Calculated properties

Task: estimate the PET-OMat-S (machine-learned potential) result for Ag3Sb (Pmmn, orthorhombic).
Answer: lowest q = 0 optical phonon frequency ν_opt (minus sign if imaginary) 32.04 cm-1

Q: What does GGA-PBEsol give for Ba3Sr3As2PBr3 (Cm, monoclinic) (+3.6% biaxial strain parallel to (010), zero out-of-plane strain)?
A: The lowest q = 0 optical phonon frequency ν_opt (minus sign if imaginary) is 40.86 cm-1, the average electronic part of the relative permittivity is 5.742 and the directionally averaged long-wavelength refractive index is 2.396.

Q: What does PBE0 give for AgAlSe2 (P3m1, trigonal) (-0.75% uniaxial strain parallel to [1-100])?
A: The lowest q = 0 optical phonon frequency ν_opt (minus sign if imaginary) is 38.00 cm-1.

Task: estimate the SOGGA result for Ba2Ag (P-3m1, trigonal).
Answer: lowest q = 0 optical phonon frequency ν_opt (minus sign if imaginary) 56.36 cm-1

Task: estimate the SG4 result for WC-type RuB (-2% equibiaxial strain in (10-10)).
Answer: lowest q = 0 optical phonon frequency ν_opt (minus sign if imaginary) 589.5 cm-1

Task: estimate the PET-MAD-S 1.6+D3(BJ) (machine-learned potential) result for HfZrS2Se2 (Cm, monoclinic) (+1% uniaxial strain parallel to [010]).
Answer: lowest q = 0 optical phonon frequency ν_opt (minus sign if imaginary) 61.56 cm-1

Task: estimate the r²SCAN+D3(BJ) result for Lu2Hf2O5Se2 (I4/mmm, tetragonal).
Answer: lowest q = 0 optical phonon frequency ν_opt (minus sign if imaginary) 47.00 cm-1, average electronic part of the relative permittivity 5.305, directionally averaged long-wavelength refractive index 2.303 and birefringence Δn (n_e − n_o) -0.104

Q: What does GGA-PBEsol give for CaRu2GeAs (I4mm)?
A: The lowest q = 0 optical phonon frequency ν_opt (minus sign if imaginary) is 140.3 cm-1.